Computed values

| formula | space group | system | functional | remark | result |
|---|---|---|---|---|---|
| In4Bi | P-3m1 | -0.8% uniaxial strain along [1-100] | r2SCAN | - | a 3.450 Å; cell parameter along the c axis 13.39 Å; density 7.979 g cm⁻³; mean nearest-neighbour distance 3.311 Å; minimum first-shell distance around In 3.280 Å; longest In bond length in the first coordination shell 3.488 Å |
| In$_{2}$GaAsSb$_{2}$ | P3m1, trigonal | - | SG4 | - | B$_{0}$ 50 GPa |
| SrLaCuIn | F-43m | on the lattice of SrLaAuIn | PBEsol | - | average DOS within approximately ±0.2 eV of the Fermi level 0.747 states/eV per atom; Fermi-surface average of v$_{F}$ 4.059 10⁵ m/s; direction-averaged Drude plasma frequency 3.969 eV; ρ × λ (directional average) 15.88 10⁻¹⁶ Ω m² |
| TiCu$_{4}$ | I4/m, tetragonal | - | PET-OMat-S (machine-learned potential) | - | elastic stiffness constant C$_{44}$ 76.51 GPa; Poisson's ratio ν$_{H}$ in the Hill approximation 0.344; aggregate compressional wave velocity V$_{P}$ 5.025 km s⁻¹; S-wave velocity of the polycrystalline material 2.453 km s⁻¹; Debye temperature Θ$_{D}$ from the average sound velocity 352.0 K |
| ordered Ga$_{0.2}$Al$_{0.8}$P | I$\bar{4}$, tetragonal | +1% equibiaxial strain in (110), other strain components zero | PBEsol | - | strain energy 2.541 meV atom⁻¹; mean in-plane stress (negative in compression) 1.956 GPa |
| SrBeSbH | P3m1, trigonal | lattice fixed to that of CaBeSbH | HSE06 | - | calculated direct gap E$_{g}$,dir 2.711 eV |
| ordered Ga$_{0.2}$Al$_{0.8}$N | I$\bar{4}$, tetragonal | - | r2SCAN | - | E$_{f}$ -1.5 eV atom⁻¹ |
| MgB | R$\bar{3}$m, rhombohedral | - | r2SCAN+rVV10 | - | average DOS within approximately ±0.2 eV of the Fermi level 0.216 states/eV per atom; Fermi-surface average of v$_{F}$ 7.358 10⁵ m/s; direction-averaged Drude plasma frequency 5.821 eV; ħω_p,ab 6.246 eV; free-carrier plasma energy in the c direction 4.858 eV; ρ × λ (directional average) 13.26 10⁻¹⁶ Ω m² |
| Li2SiSSe2 | Cmc21 | - | rSCAN | doubtful: it includes the strain energy of another functional's geometry | E$_{f}$ -1.1 eV atom⁻¹ |
| V$_{5}$Ir | Cmmm, orthorhombic | - | PBEsol | - | V/N 13 Å3/atom |
| CsRbHgTe | F$\bar{4}$3m, cubic | - | WC | - | E$_{f}$ -0.7 eV atom⁻¹ |
| ZrFeRhGa | F-43m | - | HSEsol | - | lowest optical-branch frequency at the BZ center (negative for an imaginary mode) 199.3 cm-1 |
| HfNbZnIn | P4mm, tetragonal | - | PBEsol+DMFT | - | highest long-lived on-site d-electron moment in the paramagnetic (PM) phase 0.098 μ_B; largest instantaneous d-electron local moment 1.748 μ_B; m*/m$_{band}$ 1.056 |
| TiGeO$_{4}$ | I$\bar{4}$m2, tetragonal | -1% (001) biaxial strain | PET-OMAD-S (machine-learned potential) | - | average lattice thermal conductivity at 300 K 17.37 W/mK; lattice contribution to the thermal conductivity normal to the c axis at 300 K 19.96 W/mK; lattice contribution to the c-axis thermal conductivity at 300 K 12.18 W/mK; mean phonon thermal conductivity κ$_{ph}$ at 300 K, excluding phonon-isotope scattering 17.62 W/mK |
| AlGeSb | R-3m | - | r2SCAN | - | average DOS within approximately ±0.2 eV of the Fermi level 0.060 states/eV per atom |
| Sr$_{2}$CuSi | Amm2, orthorhombic | - | PBEsol | - | B$_{0}$ 38 GPa |
| SrZn2Ga | R-3m | - | PET-OMAD-S (machine-learned potential) | - | V/N 22 Å3/atom |
| Ag$_{2}$InBS$_{4}$ | I$\bar{4}$, tetragonal | +3% equibiaxial strain in (001), other strain components zero | GW (G0W0 from HSE06) | - | calculated direct gap E$_{g}$,dir 2.512 eV |
| Ag5Al | P4/mmm | at 1.5 GPa | PET-MAD-S 1.6 (machine-learned potential) | without LO-TO splitting | highest optical phonon frequency at Γ 253 cm-1 |
| ordered Sc$_{0.25}$Ga$_{0.5}$Al$_{0.25}$N | Amm2, orthorhombic | uniaxial [100] strain of +1.5% | PBEsol | - | strain energy 1.789 meV atom⁻¹; uniaxial stress σ (positive in tension) 3.393 GPa |
| ScPb | Cmcm, orthorhombic | - | r2SCAN+SOC | - | average DOS within approximately ±0.2 eV of the Fermi level 0.570 states/eV per atom; Fermi-surface average of v$_{F}$ 4.326 10⁵ m/s |
| Mo2GaC MAX phase | P63/mmc | -1% uniaxial strain along [1-100] | OFR2 | - | average DOS within approximately ±0.2 eV of the Fermi level 0.562 states/eV per atom |
| Hg2SSe | P-4m2 | - | LDA | doubtful: it includes the strain energy of another functional's geometry | energy difference ΔE with respect to the I$\bar{4}$2d phase 3.38 meV atom⁻¹ |
| NaBrF$_{2}$ | P6$_{3}$/mmc, hexagonal | - | TM | - | E$_{f}$ -1.8 eV atom⁻¹ |